First-principles data

| Formula | Symmetry | System | Functional | Result |
|---|---|---|---|---|
| ZrTiSnSe$_6$ | - | ultrathin sheet | DFT-r2SCAN | electron affinity (EA) 5.42 eV |
| PdTeSe | P3m1 | carbon atom occupying a selenium lattice site, on 1 of 9 sublattice sites | DFT-r2SCAN | density of states within about 0.4 eV of the Fermi energy 0.426 states/eV per atom |
| Fe2InSb | P21 | (100) surface, 5.0 Å film | DFT-PBE | magnetic moment per atom 1.13 μ_B/atom |
| InAlSb2 | I-42d | Sn substituting for Sb, 1 in 16 | DFT-HSE06 | maximum atom-resolved spin moment 0.070 μ_B |